| Crystal | Space group | Case | Theory | Remark | Result |
|---|---|---|---|---|---|
| monoclinic VTi3C2Si2 | Pm | - | GGA-PBEsol | doubtful: the average over energy may be far from the value at the Fermi level itself, and can even change the other way | density of states within about 0.2 eV of the Fermi level 0.539 states/eV per atom |
| Fe2C | I4/mcm | - | AM05 | - | density of states within about 0.2 eV of the Fermi level 0.919 states/eV per atom; spin polarisation near the Fermi level -36.67 %; largest spin moment on one atom 1.691 μB |
| Pt2Au | Immm | - | LDA | - | density of states within about 0.2 eV of the Fermi level 1.392 states/eV per atom; mean Fermi velocity 3.336 10⁵ m/s |
| CaAu3Si | I4mm | - | LDA | - | density of states within about 0.2 eV of the Fermi level 0.361 states/eV per atom |
| cubic InAg2Ca | Fm-3m | P = 1.5 GPa | r2SCAN-L | - | density of states within about 0.2 eV of the Fermi level 0.435 states/eV per atom; mean Fermi velocity 8.012 10⁵ m/s |
| rhombohedral tin sesquiselenide | R-3m | - | mBEEF | - | density of states within about 0.2 eV of the Fermi level 0.306 states/eV per atom |
| cubic Hf3CdN4 | Pm-3m | - | r²SCAN | - | density of states within about 0.2 eV of the Fermi level 0.155 states/eV per atom |
| hexagonal FeGeN2 | P63/mmc | - | PBEsol+SOC | - | density of states within about 0.2 eV of the Fermi level 0.448 states/eV per atom; largest spin moment on one atom 1.515 μB; largest orbital moment on one atom, in size 0.007 μB |
| cubic YAl3 | Pm-3m | with the lattice vectors of Mg3Y | HSE12 | - | density of states within about 0.2 eV of the Fermi level 0.559 states/eV per atom |
| tetragonal Ga4Mg | I4/m | - | HSE | - | density of states within about 0.2 eV of the Fermi level 0.324 states/eV per atom |
| L12 Ni3Sn | Pm-3m | - | SCAN+rVV10 | - | density of states within about 0.2 eV of the Fermi level 0.654 states/eV per atom; mean Fermi velocity 1.515 10⁵ m/s |
| AlTa2C MAX phase | - | (10-10) in-plane biaxial strain of +2.4% | HSE | - | density of states within about 0.2 eV of the Fermi level 0.278 states/eV per atom; energy relative to the unstrained cell 19.13 meV/atom; mean in-plane stress, positive in tension 8.901 GPa |
| Ba | Im-3m | - | HSE | - | density of states within about 0.2 eV of the Fermi level 1.098 states/eV per atom; mean Fermi velocity 4.171 10⁵ m/s |
| TiPtCoAl | F-43m | - | PBEsol+SOC | not the ground state | density of states within about 0.2 eV of the Fermi level 0.765 states/eV per atom; largest spin moment on one atom 1.280 μB; largest orbital moment on one atom, in size 0.031 μB |
| orthorhombic Pd3Sr2 | Immm | - | optB86b-vdW | - | density of states within about 0.2 eV of the Fermi level 0.362 states/eV per atom |
| cubic Zn3Zr | Pm-3m | - | HSE | - | density of states within about 0.2 eV of the Fermi level 0.535 states/eV per atom; mean Fermi velocity 5.364 10⁵ m/s |
| MgSc2C | R-3m | - | MS2 | - | density of states within about 0.2 eV of the Fermi level 0.641 states/eV per atom; mean Fermi velocity 2.547 10⁵ m/s |
| hexagonal Nb2Ta3CN4 | P-6m2 | - | LDA | - | density of states within about 0.2 eV of the Fermi level 0.307 states/eV per atom |
| orthorhombic Zn2La2Ba | Cmmm | with the lattice vectors of BaCa2Zn2 | r²SCAN | - | density of states within about 0.2 eV of the Fermi level 1.525 states/eV per atom |
| tetragonal AlCuPd2 | I4/mmm | - | r²SCAN | - | density of states within about 0.2 eV of the Fermi level 0.231 states/eV per atom; mean Fermi velocity 10.33 10⁵ m/s; Drude plasma energy (mean over directions) 7.140 eV; Drude plasma energy (in the basal plane) 6.093 eV; Drude plasma energy (along c) 8.871 eV; resistivity times mean free path, ρλ (mean over directions) 10.50 10⁻¹⁶ Ω m² |
| cubic Sn2CuPd | Fm-3m | - | LDA | - | density of states within about 0.2 eV of the Fermi level 0.472 states/eV per atom; mean Fermi velocity 9.290 10⁵ m/s; elastic constant C11 114.3 GPa; elastic constant C12 111.3 GPa; elastic constant C44 -5.93 GPa |
| rhombohedral Zr4N3 | R-3m | with the lattice vectors of Ti4N3 | rev-vdW-DF2 | - | density of states within about 0.2 eV of the Fermi level 0.452 states/eV per atom |
| monoclinic SnCdCu2SeTe3 | Cm | - | N12 | - | density of states within about 0.2 eV of the Fermi level 0.041 states/eV per atom |
| hexagonal Pt2Te | P63/mmc | +4.5% axial strain along [1-100] at fixed cross-section | GGA-PBEsol | - | density of states within about 0.2 eV of the Fermi level 0.508 states/eV per atom; energy relative to the unstrained cell 24.30 meV/atom; uniaxial stress, positive in tension 8.706 GPa |